Crystal  Symmetry  System  Functional  Remark  WF [eV]
Ga4Ir2Sc3  C2/m, monoclinic  (110)-oriented surface, 7.8 Å film  r²SCAN+SOC  -  4.27
Al3Pd2RhZr3  P-62m, hexagonal  (10-10)-oriented surface, 6.2 Å film  BEEF-vdW  -  3.74
Zn12CoMg  C2/m, monoclinic  (110)-oriented surface, 11.7 Å film  hybrid DFT (HSE06)  -  4.26
GaAuCa2  Amm2, orthorhombic  (010)-oriented surface, 4.1 Å film  DFT (r2SCAN)  -  2.36
ZnRhSc2  Fm-3m, cubic  (110)-oriented surface, 4.6 Å film  DFT (r2SCAN)  -  3.40
Hf2CSn  R3m, rhombohedral  (11-20)-oriented surface, 8.2 Å film  DFT (LDA)  -  3.94
InHf5  P-62m, hexagonal  (10-10)-oriented surface, 18.8 Å film  DFT (r2SCAN)  -  3.18
Ni3CoFe3  R3m, rhombohedral  (11-20)-oriented surface, 6.2 Å film  DFT (r2SCAN)  -  4.07
BiCs2F6  Fm-3m, cubic  (111)-oriented surface, 10.7 Å film  hybrid DFT (HSE06)  -  5.79
ZnNiIrBa  R3m, rhombohedral  (11-20)-oriented surface, 6.4 Å film  r²SCAN+rVV10  doubtful: the cells may differ in a second way, such as a distortion that only some of them made, so their differences needn't come from the stated change  3.33
ZrGe  Cmcm, orthorhombic  (010)-oriented surface, 10.1 Å film  r²SCAN+SOC  -  3.39
Rh4Ru  I4/m, tetragonal  (001)-oriented surface, 7.5 Å film  DFT (PBEsol)  -  5.20
PdLa2As  Cmcm, orthorhombic  (001)-oriented surface, 8.7 Å film  DFT (PBEsol)  -  3.04
Ni3Fe2Mn  Amm2, orthorhombic  (110)-oriented surface, 3.7 Å film  BLYP  -  3.40
GaCo2Ir  F-43m, cubic  (110)-oriented surface, 4.1 Å film  r²SCAN+rVV10  -  4.82
Ag3Y3Si2Ge  P-62m, hexagonal  (10-10)-oriented surface, 18.1 Å film  MS-PBEl  -  2.65